First-principles data

According to ωB97X-D3(BJ), the gas-phase conversion of CuCl to Cu(CH3CH2O) via protonolysis by CH3CH2OH with release of HCl has an interatomic distance R(Cu-O) of the newly created bond in the first product of 1.80 Å, a Mayer bond order of the first product's new copper–oxygen bond of 0.84, a Hirshfeld partial charge on the Cu atom of the first product of 0.42 e, a length of the new hydrogen–chlorine bond in the second reaction product of 1.28 Å and a MBO(H–Cl) for the new bond in the second product of 0.99.
At the harmonic transition-state theory on RPBE//rev-vdW-DF2 level, the reaction Si2Cl6* → 2 SiCl3* on Ni/Si-terminated NiSi(111) precovered with 1.9 dmap per nm² (1.54 nm² cell, dmap: 1-dimethylamino-2-propoxide) (remark: the layer has a lower arrangement that the search missed; only an estimate, as no saddle converged; may be too fast, as any rise to the separated fragments isn't counted; the reactant is unbound in this method, so this means little) shows a log10(k1/s⁻¹), forward step, T = 200 °C of -11.4, a log10(k1/s⁻¹), forward step, T = 300 °C of -6.9 and a log10(k1/s⁻¹), forward step, T = 400 °C of -3.8.
According to GGA-PBEsol, the band of the bend of OH bonded to Al (2 modes per cell) at the reacting site after the step O-H* + HfCl4 → O-HfCl3* + HCl on AlN(10-10) fully covered with Al–OH and N–H groups (one adsorbate per top-layer Al or N) (0.9 nm² cell) (remark: not checked against measurements; the product may have lower forms) has an IIR per cell (E ⊥ surface) of 39 km/mol.
According to HSE06, Y on Al's site next to Y on Al's site in α-Al2O3 in R-3c (charge +1, spin 1/2, about C1 symmetry, nucleus: O with 4 Al at 1.86 to 1.99 Å, 2.57 Å from the atom with the most spin) has an integrated p spin density inside the atomic PAW sphere of 0.041 electrons.